* Si3Ge2Sn [P3m1, No. 156]: PBEsol minimum optical phonon frequency ω_min at the Γ point (imaginary modes negative) 52.04 cm-1
* Sb3Se2 [R-3m], -2.4% biaxial strain in the (0001) plane: HSE06 (remark: without LO-TO splitting) highest Γ-point phonon frequency 197 cm-1
* AlGaNP [P1, No. 1]: PET-MAD-S 1.6 (machine-learned potential) volume 15.2 A^3/atom
* RuAl2 [Fddd, No. 70]: HSEsol computed smallest valence-to-conduction band gap at the same k-point 1.769 eV